Simulation summary

The I adatom on the (111) surface of copper (Cu) [No. 225] (stepped (332) slab, no reconstruction, step type: B (close-packed, triangular microfacet), terrace width: 11.7 Å, coverage: 1 I per 7.6 Å of step, site: fcc hollow at step, Cu coordination: 2 edge + 1 terrace) was studied in PBEsol (remark: not checked against measurements), where its ΔE vs. lowest-energy terrace site equals -0.22 eV.